{"compound": "RbCaPbF₇", "space_group": "#63", "method": "r²SCAN", "electron mass (along a) [m_e]": 0.83, "electron mass (along c) [m_e]": 1.0, "electron mass (along b) [m_e]": 1.0}
{"compound": "Ga-1212 (Sr₂YCu₂GaO₇)", "experiment": "density 5.678 g/cm³ (single crystal, 153 K, X-ray density, single-crystal X-ray diffraction)", "method": "r²SCAN", "shear modulus [GPa]": 64.0, "Young's modulus [GPa]": 164, "Poisson ratio": 0.28, "density [g/cm³]": 5.67, "hydrostatic bulk modulus [GPa]": 124, "universal anisotropy index": 0.24}